Computed values

Q: What does transition-state theory on optB88-vdW//r2SCAN+rVV10 (no better than guessing on published processes) give for the initial uptake of bis(ethylcyclopentadienyl)ruthenium after the inhibitor (dimethylamino)trimethylsilane (100 Pa; a full layer wherever it stays) on bare Ru(0001) surface against a hydroxylated ZrO$_{2}$($\bar{1}$11) surface of the monoclinic phase, with 4.5 bridging OH per nm² (p$_{precursor}$ = 10 Pa) (remark: r2SCAN+rVV10 missed its lab check on sticking probabilities; first steps on ideal surfaces, not a film's selectivity; this approach missed its lab check on selectivity; uptake on Ru(0001) is rough)?
A: The log10 of the uptake rate on Ru(0001) over that on ZrO2 (150 °C) is 64.1.